DFT results

At the r2SCAN+rVV10 level, Zn_2/InP(110) (clean surface) (lowest-energy structure found, unreacted with the surface) (remark: this method missed its lab check) shows an E/atom above the bulk metal of 0.65 eV and a per-atom atomization energy of the supported cluster, to free atoms and the bare surface of 1.03 eV.
According to r2SCAN+rVV10, the Ta_6 cluster on α-cristobalite SiO2(101) (2.4 OSiMe3/nm², 2.4 OH/nm²) (lowest-energy structure found, unreacted with the surface) (remark: this method missed its lab check; may include a change of the surface itself; an atom lies within the surface; rests on an intact structure that is metastable against reacting with the surface) has an E/atom above the bulk metal of 3.18 eV, a per-atom atomization energy of the supported cluster, to free atoms and the bare surface of 5.12 eV, a fragmentation energy into adsorbed clusters of 4 and 2 atoms of 6.58 eV and a fragmentation energy into adsorbed clusters of 3 and 3 atoms of 7.02 eV.
At the r2SCAN+rVV10 level, the clean m-HfO2(-111) surface with an adsorbed Mg_4 cluster (lowest-energy structure found, unreacted with the surface) (remark: this method missed its lab check; the flat form isn't level) shows an E/atom above the bulk metal of 0.56 eV, a per-atom atomization energy of the supported cluster, to free atoms and the bare surface of 1.26 eV and a fragmentation energy into adsorbed clusters of 2 and 2 atoms of 0.77 eV.
According to rev-vdW-DF2, a 4-atom Ti cluster on β-Si3N4(10-10) with 4.5 NH2 and 4.5 NH per nm² (lowest form found, unreacted with the surface) (remark: the same calculation in r2SCAN+rVV10 missed its lab check; rests on an intact structure that is metastable against reacting with the surface) has an E/atom above the bulk metal of 2.02 eV, a per-atom atomization energy of the supported cluster, to free atoms and the bare surface of 3.36 eV and a fragmentation energy into adsorbed clusters of 2 and 2 atoms of 3.37 eV.